First-principles data

Within r²SCAN, an O atom (bonded to 1 In, 1 Ga and 2 Zn; to 1 In, 1 Ga and 1 Zn without the defect; 3.56 Å from the defect) at interstitial H (charge +1; as a hydroxyl; nearest metals Ga at 2.3 Å, Zn at 2.5 Å, Zn at 2.6 Å, Ga at 2.6 Å and Zn at 2.8 Å) in amorphous InGaZnO4 (cooled at 270 K/ps) (remark: not checked against measurements; a learned potential made the glass; includes a lasting rearrangement of the glass; without the cell's charged background, about 0.2 eV higher per unit of positive charge; with the core hole its sign may differ) is found to have an initial-state O 1s binding-energy shift (relative to its element's mean in the defect-free film) of 0.05 eV and an initial-state O 1s binding-energy shift (relative to the same atom without the defect) of 0.67 eV.